Calculated properties

Calculations on NiMnO3 (space group R3c) with Boltzmann equation in r2SCAN+U yield a share of the lattice thermal conductivity that is tunnelling between modes at 300 K by the Boltzmann equation in r2SCAN+U of 1.00 % and a mean width of the phonons, as a share of their frequency, at 300 K by the Boltzmann equation in r2SCAN+U of 0.80 %.
Calculations on Ag3Sn2Si3P6 (space group I-43m) (temperature: 600, bands: hse06, carriers: holes, doping: 19) with AMSET without the carriers' screening of phonons (r2SCAN's bands fitted to HSE06's, with spin-orbit coupling) yield a rate at which polar phonons scatter holes in the pure crystal at 600 K of 23.5 per ps and a Seebeck coefficient with 10¹⁹ holes per cm³ at 600 K by AMSET of 420 μV/K.
Calculations on Ge3P4 (space group #121) with DD-RSH-CAM with spin-orbit coupling yield a theoretical excess of the least direct gap over the band gap by DD-RSH-CAM of 0.53 eV.
Calculations on Na2V3O7 (space group #163) with r2SCAN+U (remark: the magnetic order is undecided) yield a net magnetic moment of 0.25 μB per atom.
As measured, InSe (R3m) has a band gap of 1.26 eV (γ, single crystal, 300 K, direct). Calculations on rhombohedral indium monoselenide with HSE06 hybrid DFT yield a theoretical band gap of 1.15 eV.
With r2SCAN meta-GGA, we obtain for PdAu3H (space group #129) a spin polarisation of the current, negative for the minority spin of 0.00 %, a lowest plasma frequency of any direction of 6.49 eV, a highest plasma frequency of any direction of 6.97 eV, a resistivity times mean free path of 11.1 10⁻¹⁶ Ω m², a resistivity times mean free path, along the best axis of 10.4 10⁻¹⁶ Ω m² and a resistivity times mean free path, along the worst axis of 12.9 10⁻¹⁶ Ω m².
Calculations on K7Mg7H8F13 (space group #115) (carriers: holes) with HSE06 hybrid DFT (remark: or more) yield a hole mass in HSE06, in the heaviest direction of 50 mₑ.
Calculations on Ta7Rh6B8 (space group #175) with r2SCAN meta-GGA yield a formation energy of -0.71 eV per atom.